Simulation summary

formula & space group & method & largest zero-frequency second-harmonic coefficient d for co-polarized fields [pm/V] & powder average of the second-order non-linear coefficient d at zero frequency [pm/V] \\
\hline
Cs2AlTiO3N & R3 & r²SCAN, static, by perturbation theory & 9.40 & 6.59 \\
rhombohedral YAl$_3$(BO$_3$)$_3$(OH)$_3$ & R3 & r²SCAN, static, by perturbation theory & 2.51 & 1.74 \\
Cs2CdTiO4 & I-4 & r²SCAN, static, by perturbation theory & 6.12 & 4.48 \\
tetragonal LiHgAsS$_4$ & I$\bar{4}$ & r²SCAN, static, by perturbation theory & 53.64 & 39.26 \\
triclinic Cs$_4$Te$_3$SeS$_2$ & P$\bar{1}$ & the static χ⁽²⁾, static, by perturbation theory & 0.00 & 0.00 \\
tetragonal Mg$_2$GeSe$_4$ & I$\bar{4}$2m & r²SCAN, static, by perturbation theory & 18.74 & 13.72 \\
orthorhombic LaBe$_2$B$_2$O$_6$F & Pmn2$_1$ & r²SCAN, static, by perturbation theory & 1.55 & 1.27 \\
BONH2 & P1 & r²SCAN, static, by perturbation theory & 2.23 & 1.63 \\